Simulation summary

Calculations on a cluster of 6 Ni atoms on the bare GaN(10-10) surface (unreacted adsorbed state) with rev-vdW-DF2 (remark: the same calculation in r2SCAN+rVV10 missed its lab check; the flat form isn't level) yield an energy of the heaped or upright form less the flat-lying form of 0.17 eV.
Calculations on Ag_2/ML-MoS2 (ML = monolayer) (unreacted adsorbed state) with r2SCAN+rVV10 (remark: this method missed its lab check) yield an energy of the heaped or upright form less the flat-lying form of 0.13 eV.
Calculations on a 2-atom Ag cluster on Ru(0001), with a full layer of H in fcc hollows (unreacted adsorbed state) with RPBE (remark: the same calculation in r2SCAN+rVV10 missed its lab check) yield an energy of the heaped or upright form less the flat-lying form of 0.27 eV.
With r2SCAN+rVV10, we obtain for the Pt_4 cluster on α-Al2O3(0001) hydroxylated with 15.3 bridging OH per nm² (unreacted adsorbed state) (remark: this method missed its lab check; the flat form isn't level) an energy of the heaped or upright form less the flat-lying form of -1.48 eV.
With HSE06+D3(BJ)//r2SCAN+rVV10, we obtain for Ir_6/ML-MoSe2 (ML = monolayer) (unreacted adsorbed state) (remark: the same calculation in r2SCAN+rVV10 missed its lab check) an energy of the heaped or upright form less the flat-lying form of -1.43 eV.
Calculations on a 2-atom Ru cluster on Si(111), with one CH3 on each top Si atom (unreacted with the surface) with rev-vdW-DF2 (remark: the same calculation in r2SCAN+rVV10 missed its lab check; may include a change of the surface itself; a much lower form may have been missed; rests on an intact structure that is metastable against reacting with the surface; the flat form isn't level) yield an energy of the heaped or upright form less the flat-lying form of -0.01 eV.
Calculations on Sn_6/ML-WSe2 (ML = monolayer) (unreacted adsorbed state) with DFT-PBEsol (remark: the same calculation in r2SCAN+rVV10 missed its lab check; the flat form isn't level) yield an energy of the heaped or upright form less the flat-lying form of -1.14 eV.
With r2SCAN+rVV10, we obtain for a cluster of 6 Rh atoms on the bare TiC(100) surface (unreacted adsorbed state) (remark: this method missed its lab check; a larger cell may hold a lower, longer shape; the program warned about an electronic state) an energy of the heaped or upright form less the flat-lying form of 0.94 eV.
Calculations on a 3-atom Ag cluster on bare Ge(100), with buckled dimers (p(2×2)) (unreacted with the surface) with rev-vdW-DF2 (remark: the same calculation in r2SCAN+rVV10 missed its lab check; may include a change of the surface itself; an atom lies within the surface) yield an energy of the heaped or upright form less the flat-lying form of 0.81 eV.
With rev-vdW-DF2, we obtain for a 2-atom Sb cluster on α-cristobalite SiO2(101) with 4.9 F per nm² (unreacted with the surface) (remark: the same calculation in r2SCAN+rVV10 missed its lab check) an energy of the heaped or upright form less the flat-lying form of 0.05 eV.
Calculations on 5-atom Ag cluster on the Mo(110) surface (unreacted adsorbed state) with DFT-PBEsol (remark: the same calculation in r2SCAN+rVV10 missed its lab check) yield an energy of the heaped or upright form less the flat-lying form of 0.98 eV.
With RPBE, we obtain for W_4/c-TaN(100) (clean surface, distorted cubic substrate) (unreacted adsorbed state) (remark: the same calculation in r2SCAN+rVV10 missed its lab check; rests on an intact structure that is metastable against reacting with the surface; a soft, vacancy-free slab, unlike the real crystal) an energy of the heaped or upright form less the flat-lying form of 1.29 eV.
With r2SCAN+rVV10, we obtain for Ag_5 on clean β-Mo2N(001) (unreacted adsorbed state) (remark: this method missed its lab check; the slab's magnetism may be an artefact) an energy of the heaped or upright form less the flat-lying form of 1.69 eV.
With r2SCAN+rVV10, we obtain for a 6-atom Ag cluster on Al(111) (unreacted with the surface) (remark: this method missed its lab check; a larger cell may hold a lower, longer shape) an energy of the heaped or upright form less the flat-lying form of 0.34 eV.
With RPBE, we obtain for 5-atom Ta cluster on the Ir(111) surface (unreacted adsorbed state) (remark: the same calculation in r2SCAN+rVV10 missed its lab check) an energy of the heaped or upright form less the flat-lying form of 0.80 eV.
Calculations on Ir_4 on clean β-Si3N4(0001) (unreacted adsorbed state) with rev-vdW-DF2 (remark: the same calculation in r2SCAN+rVV10 missed its lab check; its magnetic state differs between methods; the surface is metastable, as it has a lower form) yield an energy of the heaped or upright form less the flat-lying form of 0.01 eV.